DFT results

InMg4Y (space group F-43m, #216)
functional: PET-OMat-S (machine-learned potential)
volume: 25.1 Å³/atom

InS, sheet, -0.75% uniaxial strain in its plane, at right angles to a shortest lattice vector
functional: HSE06@PBE
theoretical band gap: 2.46 eV